Simulation summary

the reaction Ir(CH2CHCHCH2)(Cp)* → Ir(CH2CHCHCH2)* + (Cp)* on Ir(111) precovered with 5.6 CO per nm², 1.61 nm² cell
functional: rev-vdW-DF2
remark: the saddle is mainly another motion than the bond's breaking
TS Ir···C distance (bond cleavage): 2.19 Å
magnitude of the TS imaginary frequency with the slab atoms held fixed: 40 cm⁻¹
Bader charge on the adsorbate in the transition state (net): 0.33 e
E_ZPE(TS) − E_ZPE(IS): -0.10 eV

CoCp(CO)2 adsorbed on bare TiN(111), ending in Ti, molecular adsorbate, areal density 1.08 nm⁻²
functional: r²SCAN+rVV10
remark: partly dissociated, with a bond stretched by over 18%; may include a change of the slab's magnetic state; the slab's magnetism is unchecked; the slab's magnetism is probably much exaggerated
shortest bond from adsorbate C to surface Ti: 2.09 Å
shortest bond from adsorbate Co to surface Ti: 2.51 Å
shortest bond from adsorbate O to surface Ti: 2.09 Å
largest-magnitude change in Co-C bond length on adsorption (signed): 2.352 Å
largest-magnitude change in C-O bond length on adsorption (signed): 0.259 Å
largest Δr(C–C) upon adsorption: 0.106 Å

interstitial O near the interface of amorphous Al2O3 on amorphous In3GaZn2O8, 2.9 Å into the amorphous Al2O3 from interface 2, bonded to 2 Al + 1 In at charge +2, bonded to 2 Al + 1 Zn at charge -2
functional: DFT (r2SCAN)
remark: one site in one model; a metastable level in HSE06; the glass itself may hold the carrier; includes a wider rearrangement of the stack; not converged with the cell's size; its depth differs with its charge; the same calculation in HSE06 missed its lab check
-1/-2 CTL referenced to the VBM of amorphous In3GaZn2O8: 0.18 eV

beryllium (Be) in P63/mmc, under [0001] uniaxial tensile stress
functional: DFT (r2SCAN)
volume change at 1% tensile strain: 1.0 %
volume change at 2.5% tensile strain: 2.6 %
volume change at 5% tensile strain: 5.0 %
volume change at 7.5% tensile strain: 7.0 %
volume change at 10% tensile strain: 8.9 %
volume change at 12.5% tensile strain: 10.5 %

h-boron nitride in P63/mmc, (B_N + V_N) complex, expt. lattice, Q = +1
functional: DFT (r2SCAN)
remark: such values missed their lab check, which had only other elements
initial-state shift in B 1s core-electron binding energy (ΔCEBE) from its perfect-crystal value, for a single atom 3.2 Å from the defect center: 1.09 eV
initial-state shift in B 1s core-electron binding energy (ΔCEBE) from its perfect-crystal value, for a single atom 3.9 Å from the defect center: 1.29 eV
initial-state shift in B 1s core-electron binding energy (ΔCEBE) from its perfect-crystal value, for a single atom 4.4 Å from the defect center: 1.34 eV

anatase titanium(IV) oxide, Mn_Ti defect, charge +1, spin 2, about Cs symmetry, nucleus: O with 1 Mn at 1.88 Å and 2 Ti at 1.95 Å, 1.88 Å from the atom with the most spin
functional: hybrid DFT (HSE06)
remark: a lower, rearranged state exists; a state with opposed spins is lower; the ground state is unsure
¹⁷O HFC principal value Aii (lowest in magnitude): -0.40 MHz
¹⁷O principal hyperfine coupling constant (middle by magnitude): -4.68 MHz
¹⁷O principal hyperfine coupling constant (largest in magnitude): 5.39 MHz
core-polarization contribution to the ¹⁷O isotropic hyperfine coupling constant: -0.13 MHz

α-cristobalite SiO2(101) surface with 4.9 single silanol groups per nm², band of the wag of CH2 bonded to C and N (mixed with the twist of CH2 bonded to C and N; 2 modes per cell) at the reacting site after the step O-SiMe3* + SiH2(NEt2)2 → O-SiH2(NEt2)* + SiMe3(NEt2) (earlier: SiMe3(NMe2) binds at O-H and loses NMe2 as HNMe2), 1.6 nm² supercell
functional: r²SCAN+rVV10
remark: the product may have lower forms
share of the assigned vibration in the band: 51 %

amorphous GaZnO_x (Ga/Zn = 1/2), Ga atom (bonded to 5 O; to 4 O without the defect; 3.69 Å from the defect) at an O vacancy holding one H (charge +1; as H on metal; the missing O was bonded to 2 Ga and 1 Zn; nearest metals Ga at 2.1 Å, Zn at 2.3 Å, Ga at 2.4 Å, Ga at 3.0 Å and Zn at 3.2 Å)
functional: DFT (r2SCAN)
remark: not checked against measurements; a learned potential made the glass; includes a lasting rearrangement of the glass; without the cell's charged background, about 0.2 eV higher per unit of positive charge; with the core hole its sign may differ
initial-state Ga 1s binding energy relative to the average for gallium in the defect-free film: -0.06 eV
ΔEB(Ga 1s, initial state) with respect to the same site in the defect-free cell: -0.02 eV

one rhodium atom incorporated substitutionally on the tantalum sublattice 3.7 Å beneath the epsilon-TaN(10-11) surface terminated by nitrogen
functional: rev-vdW-DF2
remark: this method missed its lab check on pure metals; metastable, as a structure with a displaced host atom lies lower
substitutional energy of Rh at the Ta site (μ_Rh and μ_Ta from the pure solids): 4.43 eV

amorphous In-Ga-Zn oxide (In:Ga:Zn = 1:1:4), Zn atom (neighbours O at 1.88, 1.89 and 1.91 Å; nearest metal Zn at 2.87 Å; 2.3 Å from the defect) at an O vacancy holding one H (charge 0; as H on metal; the missing O was bonded to 1 Ga and 2 Zn; nearest metals Ga at 1.9 Å, Zn at 2.0 Å, Zn at 2.3 Å, In at 2.8 Å and Zn at 3.5 Å)
functional: LAK on r²SCAN geometries
remark: not checked against measurements; a learned potential made the glass; it may ionize in a larger cell; the isotropic part lacks core polarization; this form is never the stable one in HSE06
⁶⁷Zn Fermi contact coupling constant: 10.2 MHz
principal ⁶⁷Zn HFCC (smallest in magnitude): 8.5 MHz
intermediate-magnitude principal component of the zinc-67 hyperfine interaction: 9.3 MHz
⁶⁷Zn hyperfine coupling Azz (largest-magnitude principal value): 12.7 MHz

SiH(CH3)3(a) → SiH(CH3)2(a) + CH3(a) on Mo(110) precovered with 2.9 × 10¹⁴ (CH3)3CN/cm², 1.75 nm² surface supercell
functional: optB88-vdW//rev-vdW-DF2
remark: the same calculation in rev-vdW-DF2 missed its lab check on clean surfaces' barriers; only an estimate, as no saddle converged; the clean surface's cell may differ in width
ETS(covered) − ETS(clean), both relative to the gas phase: 0.22 eV

aqueous-phase [Sn(C10H12N2O8)(H2O)2], square antiprismatic, singlet, ligand bound by 2 amine N and 4 carboxyl O; ligand, in any protonation state: ethylenediaminetetraacetate
functional: B3LYP-D4/C-PCM with 12 explicit outer waters
Sn–O(ligand carboxyl) bond distance (mean): 2.148 Å
mean Sn–N_amine distance: 2.449 Å
Sn–water bond distance (avg.): 2.248 Å
hydrogen-bond number NHB (donor: solute, acceptor: outer waters): 4
no. of H-bonds accepted from outer H₂O: 8

S-for-Co substitution at the Σ9 (221)[1-10] symmetric tilt grain boundary in CaF2-structured CoSi2, area per solute atom of 1.27 nm²
functional: DFT (r2SCAN)
remark: not checked against measurements
solute segregation energy to the energetically preferred site from a substitutional site in bulk CoSi2 (negative if bound): 0.12 eV

carborundum (SiC) in P63mc, Cl on C's site at the C core of the basal 90° Shockley partial, 4H polytype, Burgers vector 1/3⟨1-100⟩, line along ⟨11-20⟩, glide plane (0001), core structure: glide set, with the single-period reconstruction, one defect per 12.3 Å of line
functional: HSE06 on r²SCAN geometries
remark: not checked against measurements
+1/0 charge-state transition energy in the bulk crystal, away from the dislocation, referenced to the bulk valence band edge: 2.52 eV
0/-1 charge-state transition energy in the bulk crystal, away from the dislocation, referenced to the bulk valence band edge: 2.86 eV

hydroxylated (110) face of rutile SnO2 with 4.7 terminal OH and 4.7 bridging OH per nm², reaction O-Sn(iPr)(NMe2)2* + H2O → O-Sn(iPr)(NMe2)(OH)* + HNMe2 (co-reactant's ligand exchange; following O-H* + Sn(iPr)(NMe2)3 → O-Sn(iPr)(NMe2)2* + HNMe2; the grafted Sn is bonded to one O of the surface), surface cell area 1.29 nm²
functional: r²SCAN+rVV10
remark: sensitive to the slab's thickness
Bader net atomic charge on the reacting Sn atom, transition state: 2.05 e
Bader net atomic charge on the reacting N atom, transition state: -1.21 e
Bader net atomic charge on the reacting O atom, transition state: -1.23 e
Bader net atomic charge on the reacting H atom, transition state: 0.56 e

AlN(10-10), with one NH2 on each top Al and one H on each top N, surface N atom (bonded to 2 H and Al, and to Mg of the adsorbate; donating an H bond to N; level with the adsorbate-free surface's top heavy atom) beside the adsorbed product of the step N-H* + MgCp2 → N-Mg(C5H5)* + CpH, coverage 1.08 per nm²
functional: r²SCAN on r²SCAN+rVV10 geometries
remark: the product may have lower forms
ground-state partial charge on N from Bader analysis: -1.65 e
Bader atomic charge q(N) in the core-hole final state, hole charge counted: -1.45 e

bare monoclinic HfO2(001), C atom (bonded to 3 H and N; one of 8 alike) of intact adsorbed Hf(NMe2)4, coverage 0.95 per nm²
functional: PBEsol ΔSCF on r²SCAN+rVV10 geometries
remark: its lab check passed, but had no case like this; the surface is metastable, as it has a lower form; partly dissociated, with a bond stretched by over 18%; includes a rearrangement of the slab
C 1s core ionization energy (relative to the vacuum level of the surface with no adsorbate, calibrated using one experimental peak): 290.37 eV

amorphous InGaO_x (In/Ga = 3/1), In atom (bonded to 5 O; to 4 O without the defect; 3.77 Å from the defect) at an O vacancy (charge +2; the missing O was bonded to 2 In and 2 Ga; nearest metals Ga at 2.3 Å, In at 2.3 Å, Ga at 2.4 Å, In at 2.6 Å and Ga at 3.4 Å)
functional: HSE06 on r²SCAN geometries
remark: such values missed their lab check, which had only other elements; a learned potential made the glass; includes a lasting rearrangement of the glass
QCC C_Q for In-115: -178 MHz

amorphous InZnO_x (In/Zn = 1/1), In atom (bonded to 6 O; 2.92 Å from the defect) at interstitial H (charge -1; as H on metal; nearest metals Zn at 1.6 Å, Zn at 1.6 Å, In at 2.9 Å, In at 2.9 Å and In at 3.2 Å)
functional: LAK on r²SCAN geometries
remark: such values missed their lab check, which had only other elements; a learned potential made the glass; usually not the lowest form at this charge; includes a lasting rearrangement of the glass
QCC C_Q for In-115: 142 MHz

amorphous In-Ga-Zn oxide (In:Ga:Zn = 3:1:2), O atom (neighbours Zn at 2.02 Å (which has 5 O), In at 2.11 Å (5 O), In at 2.19 Å (5 O), In at 2.21 Å (5 O); 2.55 Å from the defect) at an O vacancy holding two H (charge 0; as two H on metals; the missing O was bonded to 4 In; nearest metals In at 2.1 Å, In at 2.2 Å, In at 2.5 Å, In at 2.5 Å and Ga at 3.6 Å)
functional: LAK on r²SCAN geometries
remark: such values missed their lab check; a learned potential made the glass
¹⁷O C_Q: 2.81 MHz
electric-field-gradient (EFG) asymmetry η: 0.78

freestanding (010)-oriented Hf0.5Zr0.5O2 thin film 6 cation layers thick, cut from the ferroelectric orthorhombic Pca2_1 phase, polar axis c, Hf and Zr in alternate planes, 2×1 cell, bare, doped with 1 Ge for Hf per 53 Å² cell, dopants in the second cation layer
functional: LDA on r²SCAN+rVV10 geometries
remark: not checked against measurements
solution energy E_sol of Ge from rutile-type GeO2, with release of monoclinic HfO2: -0.108 eV per Ge
vacuum-level step change ΔΔE_vac (doped minus undoped, dopant side minus opposite side): 0.14 eV

elementary step MoO2Br2* → MoOBr2* + O* on the Si termination of tetragonal MoSi2(112) at 8.1 nm⁻² Cl precoverage, 1.24 nm² surface supercell
functional: harmonic transition-state theory on RPBE//rev-vdW-DF2
remark: the layer has a lower arrangement that the search missed; the surface itself rearranges; the layer rearranges into a higher form than its reference, and a lower one may exist; may include a further rebuilding of the surface; any barrier to entering the layer is left out; may be too fast, as any rise to the separated fragments isn't counted
common logarithm of the reaction probability per surface collision from the gas phase at 300 °C, layer blocking not included: -26.4

diindium trioxide (In2O3) in Ia-3, C-type structure, [11-1] shear on the (011) plane, all other stress components zero
functional: RPBE
remark: the same calculation in r2SCAN missed its lab check; earlier instabilities weren't tested
ideal shear strength (ISS) taken as the first peak in true stress: 9.77 GPa

gaseous HfCl4(OH2), name: aquatetrachlorohafnium
functional: binary-encounter-Bethe (BEB) theory on G0W0 levels//ωB97X-D3(BJ)
remark: not checked against measurements
total electron-impact ionization cross section at 100 eV: 19.3 Å²
total electron-impact ionization cross section at 200 eV: 15.1 Å²
total electron-impact ionization cross section at 500 eV: 8.74 Å²
total electron-impact ionization cross section at 1000 eV: 5.26 Å²